[r2SCAN meta-GGA] NbPdPt in Imm2, constrained to the NbCoPd lattice: mean nearest-neighbor separation = 2.643 Å, average Pt-site bond length (9 nearest neighbors) = 2.681 Å
[r2SCAN meta-GGA] Pb2SnSiAs4 in I-4, constrained to the Cd2SnSiAs4 lattice: mean nearest-neighbor separation = 2.421 Å, average Pb-site bond length (4 nearest neighbors) = 2.782 Å
[r2SCAN meta-GGA] AgCuTlInS4 in I-4, constrained to the AgCuTlInSe4 lattice: mean nearest-neighbor separation = 2.501 Å, average S-site bond length (4 nearest neighbors) = 2.598 Å
[r2SCAN meta-GGA] V3Sb in Pm-3n, constrained to the V3Ge lattice: mean nearest-neighbor separation = 2.438 Å, average Sb-site bond length (12 nearest neighbors) = 2.647 Å
[r2SCAN meta-GGA] WCu5 in R32, on the lattice of WPt5: mean nearest-neighbor separation = 2.755 Å, average Cu-site bond length (12 nearest neighbors) = 2.784 Å
[DFT (PBEsol)] Zr2Pd in I4/mmm, on the lattice of Ti2Pd: mean nearest-neighbor separation = 2.676 Å, average Zr-site bond length (14 nearest neighbors) = 2.912 Å
[r2SCAN meta-GGA] Al2B5N6P in R3m, +3% equibiaxial strain in (0001), other strain components zero: mean nearest-neighbor separation = 1.650 Å, shortest center-to-vertex distance in the P coordination polyhedron = 1.856 Å, longest P–neighbour distance in the first coordination sphere = 1.966 Å
[DFT (PBEsol)] Zn2SbTe in Amm2, constrained to the Cu2SbTe lattice: mean nearest-neighbor separation = 2.590 Å, average Zn-site bond length (7 nearest neighbors) = 2.711 Å